Simulation summary

r2SCAN meta-GGA gives Ga2P3O9F3 (space group No. 176) a shear modulus of 30.7 GPa, a Young's modulus E of 71.0 GPa, a Poisson's ratio of 0.16, a calculated density of 3.37 g/cm³, a bulk modulus of 29.9 GPa and an AU of 1.2.